Computed values

compound & symmetry & expt. & functional & result \\
\hline
Lu$_{2}$AsS & I4$_{1}$/amd & - & r2SCAN & E$_{form}$ -1.92 eV per atom \\
B1 gadolinium nitride & - & formation enthalpy -331 kJ/mol, or -1.72 eV/atom (rock salt) & PBE & E$_{form}$ -1.55 eV per atom \\
Cs6AuSbTe & P-6 & - & r2SCAN+rVV10 & magnetic moment 0.00 μ_B/atom \\
tin(II) bromide (SnBr$_{2}$) & C2/m & - & r2SCAN & optical dielectric constant calculated with r2SCAN 5.78 \\